Within r2SCAN with the RPA's correction, a neutral Ga-site vacancy in ordered Ga$_{0.5}$Al$_{0.5}$N (P3m1) is found to have a Ga vacancy formation energy with RPA correction of 8.15 eV.